First-principles data

Calculations on O vacancy near the amorphous Al2O3/amorphous SiO2 interface (2.6 Å into the amorphous Al2O3 from interface 1, total charge 0, reaction: the O vacancy + H2 → 2 H on its cations) with r²SCAN (remark: one path at one site in one model; not checked against measurements) yield a forward reaction barrier of 0.20 eV, an activation energy of the reverse reaction of 2.34 eV and an energy difference between final and initial states, E_f − Ei of -2.14 eV.
Calculations on a normally bonded Si-Si pair near the interface between SiO2 and the (001) face of Si0.75Ge0.25 constrained to the Si in-plane lattice parameter (1.6 Å into the Si0.75Ge0.25 from interface 1, total charge 0, reaction: Si-Si + H2S → Si-SH + H-Si) with HSE (remark: one path at one site in one model; an end point may not be fully relaxed; more than one step, with one saddle converged; the reactants have a lower arrangement; not checked against measurements) yield a forward reaction barrier of 2.13 eV.